At the r²SCAN level, HfGeO<sub>4</sub> (space group R-3m) shows a density of 8.846 g/cm³, a mean distance to the nearest neighbour of 2.100 Å, a lattice constant a of 3.431 Å, a lattice constant c of 17.40 Å and a mean distance from the Ge site to its 8 nearest neighbours of 2.091 Å. According to GGA-PBEsol, HfRu<sub>3</sub>Nb<sub>2</sub>N<sub>6</sub> (space group P3m1) has a density of 10.14 g/cm³, a mean distance to the nearest neighbour of 2.103 Å, a lattice constant a of 3.165 Å, a lattice constant c of 14.18 Å and a mean distance from the Ru site to its 6 nearest neighbours of 2.156 Å. At the GGA-PBE level, W2NbSi6 (space group C2/m) shows a density of 8.283 g/cm³, a mean distance to the nearest neighbour of 2.641 Å, a lattice constant a of 8.610 Å, a lattice constant b of 3.241 Å, a lattice constant c of 9.757 Å and a β of the conventional cell of 112.1 °. At the GGA-PBE level, Pb<sub>4</sub>MgSnTe<sub>6</sub> (space group P-3m1) shows a density of 7.168 g/cm³, a mean distance to the nearest neighbour of 3.198 Å, a lattice constant a of 4.554 Å, a lattice constant c of 22.41 Å and a mean distance from the Mg site to its 6 nearest neighbours of 3.067 Å.